Simulation summary

formula & space group & system & functional & result & expt. \\
\hline
Cu4RhMg5 & P4/mmm, no. 123 & - & r2SCAN meta-GGA & unit cell dimension a 3.129 Å; unit-cell parameter c 15.41 Å & - \\
Cd3Mg2Se2Te3 & Cm, no. 8 & - & r2SCAN meta-GGA & unit cell dimension a 14.85 Å; unit-cell parameter b 4.481 Å; unit-cell parameter c 10.95 Å & - \\
ZnCd3Se4 & Pm, no. 6 & substitutional Au impurity at the Cd site (site 1 of 3), 1 in 12 & r2SCAN meta-GGA & unit cell dimension a 6.988 Å; unit-cell parameter b 4.193 Å; unit-cell parameter c 7.372 Å; doped-site bond distance d_avg, averaged over the 4 nearest neighbours 2.579 Å; ΔV_atom/V_atom -0.809 % & - \\
β-Cr2N & - & - & r2SCAN meta-GGA & unit cell dimension a 4.739 Å; unit-cell parameter c 4.381 Å; mass density 6.899 g cm⁻³; avg. NN distance r_NN 1.907 Å; smallest interatomic separation 1.900 Å & a = 4.76, c = 4.438 Å (hexagonal), density 6.51 g/cm³ (hexagonal, theoretical) \\